Computed values

1. near-interface H interstitial in nitrided SiO2/4H-SiC on the polar faces, 1.0 Å into the 4H-SiC from interface 1, the Si face, (0001), of 4H-SiC against nitrided SiO2, bonded to 1 C + 1 Si at charge +1, bonded to 2 Si at charge -1: r²SCAN (remark: one site in one model; its depth differs with its charge; the same calculation in HSE06 missed its lab check) (+1/-1) charge transition level above the VBM of 4H-SiC 1.58 eV